DFT results

ordered Mg0.75Hg0.25Te (Pm, monoclinic), fixed Cd3HgTe4 cell / HSE06 / theoretical minimum direct band gap 1.761 eV
Ti6Zr2HfCN2 (Cm, monoclinic) / PET-OMat-S (machine-learned potential) / G_Hill 65.35 GPa / E_Hill 168.0 GPa / Γ-point frequency of the computational cell's topmost phonon branch 645.1 1/cm / excess enthalpy over a mechanical mixture of C2/m Zr3Ti6CN2 and C2/m Hf3Ti6CN2 -0.841 meV per atom / ν_VRH 0.285 / longitudinal wave speed c_L in a polycrystal 5.919 km s⁻¹